DFT results

LaY9Si8 in P21 was studied in r2SCAN, where its N(EF) equals 0.69 per eV per atom. HfPdAuIn in F-43m was studied in r2SCAN, where its N(EF) equals 0.39 per eV per atom. Np2SnF11 in Ibam was studied in r2SCAN+U, where its N(EF) equals 0.44 per eV per atom. Zr4AuC2 in Cmcm was studied in r2SCAN, where its N(EF) equals 0.55 per eV per atom. MgIn2Sn6 in C2/m was studied in r2SCAN, where its N(EF) equals 0.043 per eV per atom. Within r2SCAN, PdIr5S8 in F-43m is found to have a N(EF) of 0.47 per eV per atom. Ni6GaB2 in Immm was studied in r2SCAN, where its N(EF) equals 0.41 per eV per atom. Within r2SCAN, NbNi4P16 in C2/c is found to have a N(EF) of 0.31 per eV per atom. PtCuAu3 in C2/c was studied in r2SCAN, where its N(EF) equals 0.32 per eV per atom. Within r2SCAN, Sc2ZnB6 in Pbam is found to have a N(EF) of 0.19 per eV per atom. Sr3Ni6Sb4P2 in Immm was studied in r2SCAN, where its N(EF) equals 0.63 per eV per atom. Y2ScCu in Pnma was studied in r2SCAN, where its N(EF) equals 0.44 per eV per atom. Mg11Pt4In9 in Cmmm was studied in r2SCAN, where its N(EF) equals 0.31 per eV per atom. Within r2SCAN, Ti2ZnO in Cmcm is found to have a N(EF) of 0.50 per eV per atom. Within r2SCAN, VNi5Ga4 in P4/mmm is found to have a N(EF) of 0.51 per eV per atom. Within r2SCAN, Sc2Ga5Al in Pbam is found to have a N(EF) of 0.40 per eV per atom. Hf5Ru4Au in P4/mmm was studied in r2SCAN, where its N(EF) equals 0.32 per eV per atom. ScTi2Al3 in Imma was studied in r2SCAN, where its N(EF) equals 0.58 per eV per atom. Within r2SCAN+rVV10, AgSn4Se8 in R-3m is found to have a N(EF) of 0.15 per eV per atom. Ba4AuGa in C2/c was studied in r2SCAN, where its N(EF) equals 0.80 per eV per atom. Ni5Ge3 in Cmmm was studied in r2SCAN, where its N(EF) equals 0.45 per eV per atom. BaIr4In6 in I-42m was studied in r2SCAN, where its N(EF) equals 0.64 per eV per atom. Within r2SCAN, TmFe4B in P6/mmm is found to have a N(EF) of 0.37 per eV per atom. LaRuH5 in P21/m was studied in r2SCAN, where its N(EF) equals 0.17 per eV per atom. La5IrSn2 in Pbam was studied in r2SCAN, where its N(EF) equals 0.88 per eV per atom. La3YSb3 in C2 was studied in r2SCAN+rVV10, where its N(EF) equals 1.09 per eV per atom. Sc4Ag3Al in R-3m was studied in r2SCAN, where its N(EF) equals 0.71 per eV per atom. Within r2SCAN, SrCa2Zn3 in P4/mmm is found to have a N(EF) of 0.68 per eV per atom. Within r2SCAN, Ba2MgAg3Zn4 in P-4m2 is found to have a N(EF) of 0.51 per eV per atom. SrMg in C2/m was studied in r2SCAN, where its N(EF) equals 0.71 per eV per atom. Ba3Sr2Ca in Cmmm was studied in r2SCAN, where its N(EF) equals 1.04 per eV per atom. Within r2SCAN, VMo2Si6 in C222 is found to have a N(EF) of 0.25 per eV per atom.